Simulation summary

formula	space group	system	theory	remark	result
unimolecular decomposition of Al(O)H(g) to AlO(g) and H(g)	-	-	PBE0-D3(BJ)//ωB97X-D3(BJ)	not checked against measurements	bond dissociation energy at 0 K 2.92 eV
amorphous InGaZnO4 generated with a cooling rate of 270 K/ps	-	O atom (bonded to 3 In and 1 Zn at 2.05 to 2.45 Å), non-defective cell, melt-quench realization 6	DFT-r2SCAN	such values missed their lab check; a learned potential made the glass	quadrupole coupling C_Q of ¹⁷O 2.37 MHz; field-gradient asymmetry η 0.64
Pt5GaP	P4/mmm	r2SCAN structure	r²SCAN+SOC	the lattice has imaginary phonons at 295 K in one or more functionals	ballistic conductance per area (across the (001) plane) 0.206 ×10¹⁵ S/m²; ballistic conductance per area (across the (100) plane) 0.166 ×10¹⁵ S/m²; ballistic conductance per area (across the (110) plane) 0.170 ×10¹⁵ S/m²; ballistic conductance per area (across the (101) plane) 0.181 ×10¹⁵ S/m²; ballistic conductance per area (across the (111) plane) 0.175 ×10¹⁵ S/m²
GaCl3 adsorbed on hydroxylated α-Al2O3(0001), with 15.3 bridging OH per nm²	-	coverage 0.73 per nm², intact	ωB97M-V//r²SCAN+rVV10	not checked against measurements; counts from the monomer, though the vapour can be largely dimers	adsorption energy (negative if bound) -2.14 eV